Na2NiO2 (space group P-3m1, #164) by EV93 → max. atomic spin moment ms 1.148 μB
NbW2B6 (space group R-3m, #166) by r2SCAN (remark: doubtful: the cell and its end members may not have kept one structure) → formation energy referenced to the P6/mmm phases of NbB2 and WB2 -22.52 meV atom⁻¹